r2SCAN+rVV10 gives Au_6 on TiN(111):F, with F in all sites of the next N layer (lowest form found, unreacted with the surface) (remark: this method missed its lab check; a larger cell may hold a lower, longer shape; rests on an intact structure that is metastable against reacting with the surface; an idealized termination) a fragmentation energy into adsorbed clusters of 4 and 2 atoms of 3.36 eV and a fragmentation energy into adsorbed clusters of 3 and 3 atoms of 4.11 eV.